crystal  system  functional  remark  band position (harmonic approximation) [cm⁻¹]
α-cristobalite SiO2(101) with 4.9 single silanols per nm²  band of the Si-O stretch of O bonded to Ru and Si (one mode per cell) at the reacting site before the step O-Ru(C5H5)* + HCOOH → O-Ru(O2CH)* + CpH (earlier: RuCp2 binds at O-H and loses Cp as CpH), 1.6 nm² cell  GGA-PBEsol  such values missed their lab check in r2SCAN+rVV10  991